Computed values

gas-phase dissociative electron attachment e⁻ + ZnEt(OMe) → ZnEt + OCH3⁻ by PBE0-D3(BJ)//ωB97X-D3(BJ) (remark: not checked against measurements) => thermochemical threshold energy at 0 K 2.06 eV
gas-phase ion-pair formation e⁻ + CuH(acac) → Cu(acac)⁺ + H⁻ + e⁻, acac: acetylacetonato by B2GP-PLYP-D3(BJ)//ωB97X-D3(BJ) (remark: not checked against measurements) => thermochemical threshold energy at 0 K 9.09 eV
gas-phase dissociative electron attachment e⁻ + ZrCp(OH)2 → Zr(OH)2⁻ + Cp by B2GP-PLYP-D3(BJ)//ωB97X-D3(BJ) (remark: not checked against measurements) => thermochemical threshold energy at 0 K 4.16 eV
the gas-phase dissociative electron attachment e⁻ + Fe(CO)(NO)2 → Fe(NO)2⁻ + CO by r²SCAN-D4//ωB97X-D3(BJ) (remark: not checked against measurements) => thermochemical threshold energy at 0 K 0.54 eV
the gas-phase dissociative ionization e⁻ + SiHF2I → SiHF2⁺ + I + 2 e⁻ by B2GP-PLYP-D3(BJ)//ωB97X-D3(BJ) (remark: not checked against measurements) => thermochemical threshold energy at 0 K 11.67 eV
the gas-phase dissociative ionization e⁻ + MoCpCl2 → MoCpCl⁺ + Cl + 2 e⁻ by ωB97M-V//ωB97X-D3(BJ) (remark: not checked against measurements) => thermochemical threshold energy at 0 K 10.54 eV
gas-phase dissociative ionization e⁻ + La(iPrCp)3 → La(iPrCp)2 + iPrCp⁺ (rearranged) + 2 e⁻ by ωB97M-V//ωB97X-D3(BJ) (remark: not checked against measurements) => thermochemical threshold energy at 0 K 11.54 eV
gas-phase dissociative electron attachment e⁻ + Sn(nBu)Cl3 → SnCl3⁻ + nBu by B2GP-PLYP-D3(BJ)//ωB97X-D3(BJ) (remark: not checked against measurements) => thermochemical threshold energy at 0 K -1.27 eV
loss of Cl⁻ from SiCl(OH)2 on gas-phase electron attachment to leave neutral Si(OH)2 by CCSD(T)//ωB97X-D3(BJ) (remark: not checked against measurements) => thermochemical threshold energy at 0 K -0.87 eV
loss of H⁻ from CHF2OCH3 on gas-phase electron attachment to leave neutral CHF2OCH2, parent molecule: difluoromethyl methyl ether by r²SCAN-D4//ωB97X-D3(BJ) (remark: not checked against measurements) => thermochemical threshold energy at 0 K 3.35 eV
dissociative electron attachment to gas-phase InFI2 yielding InFI⁻ + I by r²SCAN-D4//ωB97X-D3(BJ) (remark: not checked against measurements) => thermochemical threshold energy at 0 K -0.61 eV
AlBr(g) + e⁻ → Al⁻(g) + Br(g) by r²SCAN-D4//ωB97X-D3(BJ) (remark: not checked against measurements) => thermochemical threshold energy at 0 K 3.91 eV
the gas-phase dissociative electron attachment e⁻ + RuCpMe(CO) → RuCpMe⁻ + CO by r²SCAN-D4//ωB97X-D3(BJ) (remark: not checked against measurements; a ground state's spin is unsure) => thermochemical threshold energy at 0 K 1.91 eV
gas-phase dissociative ionization e⁻ + SiMe2Cl2 → SiMe2Cl⁺ + Cl + 2 e⁻ by r²SCAN-D4//ωB97X-D3(BJ) (remark: not checked against measurements) => thermochemical threshold energy at 0 K 11.63 eV
dipolar dissociation (DD) channel e⁻ + RuCl2(CO) → Cl⁻ + [RuCl(CO)]⁺ + e⁻ (gas phase) by B2GP-PLYP-D3(BJ)//ωB97X-D3(BJ) (remark: not checked against measurements) => thermochemical threshold energy at 0 K 8.44 eV
gas-phase dissociative attachment (e + Ti(SiH3)4 → SiH3⁻ + Ti(SiH3)3) by PBE0-D3(BJ)//ωB97X-D3(BJ) (remark: not checked against measurements) => thermochemical threshold energy at 0 K 0.33 eV
gas-phase dissociative electron attachment e⁻ + BH(NMe2)2 → BH(NMe2)⁻ + NMe2 by PBE0-D3(BJ)//ωB97X-D3(BJ) (remark: not checked against measurements) => thermochemical threshold energy at 0 K 4.85 eV
the gas-phase dissociative electron attachment e⁻ + SnMe3(iPr) → SnMe3 + iPr⁻ by r²SCAN-D4//ωB97X-D3(BJ) (remark: not checked against measurements) => thermochemical threshold energy at 0 K 2.73 eV
dissociative electron attachment to gas-phase Nb(O)H2 yielding Nb(O)H⁻ + H by CCSD(T)//ωB97X-D3(BJ) (remark: not checked against measurements; some of this molecule's thresholds have a large triples correction; a ground state's spin is unsure) => thermochemical threshold energy at 0 K 1.82 eV
gas-phase dissociative electron attachment e⁻ + Nb(NtBu)F3 → Nb(NtBu)F2 + F⁻ by r²SCAN-D4//ωB97X-D3(BJ) (remark: not checked against measurements) => thermochemical threshold energy at 0 K 2.96 eV
the gas-phase ion-pair formation e⁻ + RhF(CO)3 → Rh(CO)3⁺ + F⁻ + e⁻ by PBE0-D3(BJ)//ωB97X-D3(BJ) (remark: not checked against measurements) => thermochemical threshold energy at 0 K 8.43 eV
electron-impact cracking of TaHF4 gas to TaHF3⁺ + F + 2e⁻ by PBE0-D3(BJ)//ωB97X-D3(BJ) (remark: not checked against measurements) => thermochemical threshold energy at 0 K 13.59 eV
the gas-phase dissociative electron attachment e⁻ + Ta(O)Me3 → TaMe3 + O⁻ by CCSD(T)//ωB97X-D3(BJ) (remark: not checked against measurements; a ground state's spin is unsure) => thermochemical threshold energy at 0 K 7.33 eV
electron-induced cleavage of a free BCl2(NH3) molecule into neutral BCl2, the NH3⁺ fragment ion and 2 outgoing electrons by ωB97M-V//ωB97X-D3(BJ) (remark: not checked against measurements) => thermochemical threshold energy at 0 K 11.19 eV